DFT results

Ge4Se3S in P-1, Bi on S's site, an ordered alloy / HSE06 (remark: this charge state isn't settled) / minimum Bi–Ge interatomic distance in charge state +2: 2.79 Å / Bi dopant offset from the lattice site at q = +2: 0.47 Å